Calculated properties

formula & space group & method & shear modulus of elasticity [GPa] & Young's modulus [GPa] \\
\hline
Hf24MnSi15 & Imm2 & DFT (r2SCAN) & 103 & 250 \\
rhombohedral Ta2Mo5 intermetallic & R-3m & DFT (r2SCAN) & 112 & 293 \\
cubic platinum tin sulfide PtSnS & P2_13 & DFT (r2SCAN) & 66 & 169 \\
monoclinic niobium arsenide NbAs2 & C2/m & DFT (r2SCAN) & 98 & 236 \\
orthorhombic lutetium tantalum oxide LuTa3O9 & Pnma & DFT (r2SCAN) & 109 & 272 \\
tetragonal strontium germanide SrGe3 & I4/mmm & r2SCAN+rVV10 & 38 & 93 \\
rhombohedral titanium molybdenum carbide Ti4MoC5 & R-3m & DFT (r2SCAN) & 207 & 499 \\
triclinic barium zirconium tungsten fluoride Ba2Zr3WF20 & P1 & DFT (r2SCAN) & 17 & 44 \\
trigonal magnesium cadmium sulfide Mg5CdS6 & P31m & r2SCAN+rVV10 & 20 & 53 \\
orthorhombic cadmium platinum rhodium oxide CdPtRh2O6 & Cmmm & DFT (r2SCAN) & 74 & 198 \\
monoclinic lanthanum nickel oxide La2Ni2O5 & C2/c & r2SCAN+U & 41 & 111 \\
orthorhombic Sr3Ag2Ga9 intermetallic & Immm & DFT (r2SCAN) & 38 & 93 \\
melilite-type Ba2ZnGe2O7 & - & DFT (r2SCAN) & 36 & 94 \\
monoclinic yttrium tungsten oxide Y2W2O7 & C2/m & r2SCAN+U & 96 & 246 \\
tetragonal FeCo2Al4 intermetallic & I4/mmm & DFT (r2SCAN) & 102 & 244 \\
orthorhombic yttrium titanium nitride YTi2N3 & Immm & DFT (r2SCAN) & 139 & 347 \\
triclinic NaSc3(H2PO3)6(HPO3)2 & P-1 & DFT (r2SCAN) & 18 & 46 \\
perovskite-type EuRh3B & - & r2SCAN+rVV10 & 76 & 200 \\
monoclinic Sc4GeSe3 & P2/c & DFT (r2SCAN) & 54 & 133 \\
cubic NaBa4Sb3O12 & Im-3m & DFT (r2SCAN) & 79 & 194 \\
monoclinic Ag16HfSn7Te16Se8 & Pm & r2SCAN+rVV10 & 11 & 30 \\
orthorhombic scandium technetium germanide ScTcGe2 & Immm & DFT (r2SCAN) & 89 & 222 \\
monoclinic ZnBeGe2N4 & Pc & r2SCAN+rVV10 & 126 & 311 \\
LiGaSnSe4 & I-4 & r2SCAN+rVV10 & 16 & 40 \\